First-principles data

Within PBEsol, the (11-20) surface of TiNbC2 in R-3m (7.7 Å film) is found to have a surface energy of 3.67 J/m². Within r2SCAN, the (010) face of monoclinic lutetium tantalate in Pc (film 10.1 angstroms in thickness) is found to have a surface energy of 1.05 J/m². Within PET-OMAD-S+D3(BJ) (machine-learned potential), the (100) face of tetragonal NaZnAs in P4/nmm (film 10.3 angstroms in thickness) is found to have a surface energy of 0.93 J/m². Within PET-OMat-S (machine-learned potential), the (100) face of orthorhombic Pt2GeSi in Pmn2_1 (film 3.6 angstroms in thickness) is found to have a surface energy of 0.83 J/m². Within r2SCAN, the (001) surface of FeTi2S4 in C2/m (15.0 Å film) (remark: doubtful: it includes the strain energy of another functional's geometry) is found to have a surface energy of 1.76 J/m². Within PBE, the (110) face of orthorhombic Ni2GeSi in Pmm2 (film 6.9 angstroms in thickness) is found to have a surface energy of 0.78 J/m². Within r2SCAN, the (10-11) face of rhombohedral NiFe in R-3m (film 4.3 angstroms in thickness) (remark: doubtful: it includes the strain energy of another functional's geometry) is found to have a surface energy of 2.33 J/m². The (001) face of lacunar spinel GaTa4Se8 (film 10.3 angstroms in thickness) was studied in r²SCAN+rVV10 (remark: doubtful: it includes the strain energy of another functional's geometry), where its surface energy equals 0.51 J/m². Within r2SCAN, the (111) surface of Rb2PtI6 in Fm-3m (12.9 Å film) is found to have a surface energy of 0.07 J/m². The (11-20) face of rhombohedral Pb5S3Se2 in R-3m (film 4.2 angstroms in thickness) was studied in PBEsol, where its surface energy equals 0.27 J/m². The (010) surface of In2Al2N3As in Cm (8.8 Å film) was studied in LDA (remark: doubtful: it includes the strain energy of another functional's geometry), where its surface energy equals 0.98 J/m². The (100) face of tetragonal YLuV2O8 in I-4m2 (film 7.1 angstroms in thickness) was studied in PET-MAD-S 1.6+D3(BJ) (machine-learned potential), where its surface energy equals 0.77 J/m². Within PBEsol, the (001) surface of orthorhombic TiNiSi in Pnma (7.0 Å film) is found to have a surface energy of 2.88 J/m². The (10-10) face of hexagonal BaTaS3 in P6_3/mmc (film 17.7 angstroms in thickness) was studied in PBEsol, where its surface energy equals 0.30 J/m². Within EAM (force field), the (100) surface of Ni3Fe in I4/mmm (7.1 Å film) is found to have a surface energy of 1.82 J/m². The (100) face of orthorhombic TiVO4 in Cmmm (film 9.7 angstroms in thickness) was studied in PET-OMat-S (machine-learned potential), where its surface energy equals 0.71 J/m². Within PBEsol, the (001) face of scheelite-type yttrium arsenate in I4_1/a (film 11.1 angstroms in thickness) is found to have a surface energy of 0.84 J/m². Within LDA, the (010) surface of Ti2N2O in Cmc21 (9.0 Å film) (remark: doubtful: it includes the strain energy of another functional's geometry) is found to have a surface energy of 1.57 J/m². Within AM05, the (11-20) surface of wurtzite AlP in P63mc (5.8 Å film) is found to have a surface energy of 0.92 J/m². Within PBEsol, the (001) face of rock-salt yttrium bismuthide in Fm-3m (film 6.3 angstroms in thickness) (remark: doubtful: it includes the strain energy of another functional's geometry) is found to have a surface energy of 0.58 J/m². Within PBE, the (001) face of ferruccite (sodium tetrafluoroborate) in Cmcm (film 6.9 angstroms in thickness) (remark: doubtful: it includes the strain energy of another functional's geometry) is found to have a surface energy of 0.09 J/m². Within PBEsol, the (010) face of monoclinic Au3In2Sb in C2/m (film 7.9 angstroms in thickness) is found to have a surface energy of 0.39 J/m². The (010) face of monoclinic CsRb in P2_1/m (film 8.4 angstroms in thickness) was studied in PBE, where its surface energy equals 0.16 J/m². Within PET-MAD-S 1.6 (machine-learned potential), the (110) face of orthorhombic HfSiTe4 in Cmc2_1 (film 3.8 angstroms in thickness) is found to have a surface energy of 0.34 J/m².